First-principles data

Compound	System	Method	Nearest nonbonded approach of adsorbate C to surface H [Å]
MgCp2 adsorbed on 4H-SiC(0001), with one H on each top Si atom	adsorbed without dissociation, 1.02/nm²	r2SCAN+rVV10	2.77